First-principles data

Ag₂NaLiO₂ [C2/c, #15] was studied in MACE-MPA-0 (machine-learned potential) (remark: doubtful: the cell and its end members may not have kept one structure), where its formation energy referenced to the Ibam phases of LiAg₃O₂ and LiNa₃O₂ equals -71.05 meV atom⁻¹.